Simulation summary

According to PBE, B2 IrAl (Pm-3m) has a bulk modulus of 231 GPa. At the GFN1-xTB (tight binding) level, Ga6PAs5 (#156) shows a bulk modulus of 58 GPa. According to vdW-DF-cx, YPbPTe (#123) has a bulk modulus of 64 GPa. According to MACE-MPA-0 (machine-learned potential), Pd2Ni5 (Immm) has a bulk modulus of 190 GPa. According to PET-OMAD-S (machine-learned potential), Na6CdI8 (#225) has a bulk modulus of 12 GPa. According to Stillinger-Weber (force field), HgZnS2 (#156) has a bulk modulus of 86 GPa. According to r²SCAN, CsCl-type ScRu has a bulk modulus of 152 GPa. At the r²SCAN level, wurtzite indium antimonide (#186) shows a bulk modulus of 41 GPa. In experiments on InSb (zincblende, F-43m), the bulk modulus is 47.4 GPa.